Within r²SCAN+rVV10, AlN(10-10), with one F on each top Al and one H on each top N, after replacing 6.5 N per nm² by 3 F each (0.93 nm² supercell) (remark: a rebuilt layer, which a real surface needn't reach) is found to have a broken backbonds per supercell of 6.

HfO2 (polar orthorhombic, Pca2_1) with Ce on 6.25% of cation sites, dopants filling adjacent cation planes in turn, the planes perpendicular to the orthorhombic c axis of the polar phase (polarization flipped uniformly in a stress-free Hf30Ce2O64 cell, polar layers and nonpolar spacers trading roles) was studied in r²SCAN+rVV10, where its mean displacement of the anion sublattice relative to the cation sublattice equals 0.558 Å and its average dynamical charge per anion along the switching path equals -1.94 e.

F on O's site in amorphous InGaZnO4 (at an O site originally bonded to Zn at 1.97 Å, Ga at 2.01 Å, In at 2.11 Å, In at 2.54 Å) was studied in HSE06 (relaxed in HSE06) (remark: a learned potential made the glass; not checked against measurements; one site in one model; includes a lasting rearrangement of the glass; a lower form of another sort isn't counted), where its transition level ε(+/-) measured down from the CBM equals -0.76 eV.

Within r²SCAN, interstitial Zn in amorphous W2N (geometry-optimized from the largest cavities, site average) (remark: not checked against measurements; a learned potential made the glass) is found to have a heat of solution relative to bulk Zn of 0.47 eV.

gaseous SiFBr⁺ (doublet, cation of: bromofluorosilylene) was studied in ωB97X-D3(BJ), where its zero point energy (ZPE) equals 0.106 eV.

Within B2GP-PLYP-D3(BJ)//ωB97X-D3(BJ), the Te(SH) + Cl⁻ channel of DEA to gaseous TeCl(SH) (remark: not checked against measurements) is found to have a 0 K thermochemical threshold energy of -0.99 eV.

formation of cyclo[C(CH2CH3)CH2CH2CH2CH]* and H* from cyclo[C(CH2CH3)CH2CH2CH2CH2]* on the Co(0001) facet was studied in harmonic transition-state theory on rev-vdW-DF2 (remark: this method missed its lab check on barriers), where its log10 of the rate constant of the forward reaction in s⁻¹ at 200 °C equals 11.9, its log10 of the rate constant of the forward reaction in s⁻¹ at 300 °C equals 12.0, its log10 of the rate constant of the forward reaction in s⁻¹ at 400 °C equals 12.1 and its 300 °C reverse rate constant per site at unit coverages, log10(k/s⁻¹) equals 4.2.

Within HSE06 on r²SCAN geometries, an O atom (bonded to 1 Ga and 2 Zn; 3.28 Å from the defect) at an O vacancy holding one H (charge -1; as H on metal; the missing O was bonded to 1 Ga and 3 Zn; nearest metals Zn at 1.4 Å, Zn at 1.9 Å, Zn at 2.0 Å, Ga at 2.3 Å and Zn at 3.3 Å) in amorphous GaZnO_x (Ga/Zn = 1/5) (remark: such values missed their lab check; a learned potential made the glass; it may ionize in a larger cell; metals trap two of the electrons, and in HSE06 such forms are almost never as stable as charge +1) is found to have a NQCC C_Q for ¹⁷O of 5.56 MHz.